Simulation summary

Q: What does HSE06 on r²SCAN+rVV10 geometries give for an unsupported (010) nanosheet comprising 6 cationic layers of orthorhombic Pca21-Hf0.5Zr0.5O2 ([001] polar axis, Hf and Zr on alternating atomic planes, H2O adsorbed on both surfaces at 2 per 27 Å² each) (remark: not checked against measurements)?
A: The relative energy (references: bulk monoclinic P21/c and free H2O, 0 K) is 58.7 meV per cation and the ΔE_bulk of the parent phase relative to the m-phase (P21/c) is 66.5 meV per cation.

Task: estimate the r²SCAN on r²SCAN+rVV10 geometries result for a freestanding HfO2 membrane with (-101) faces and 8 cation layers, derived from the monoclinic P21/c polymorph (with 3 adsorbed H2O per face in a 35 Å² surface unit cell) (remark: not checked against measurements).
Answer: relative energy (references: bulk monoclinic P21/c and free H2O, 0 K) -82.4 meV per cation

Q: What does HSE06 on r²SCAN+rVV10 geometries give for an unsupported (101) nanosheet comprising 2 cationic layers of t-ZrO2 (P42/nmc) (indexed with a = 3.6 Å, b = 3.6 Å, c = 5.2 Å, coverage of 4 H2O per 45 Å² on each surface) (remark: not checked against measurements)?
A: The relative energy (references: bulk monoclinic P21/c and free H2O, 0 K) is -55.8 meV per cation and the ΔE_bulk of the parent phase relative to the m-phase (P21/c) is 95.3 meV per cation.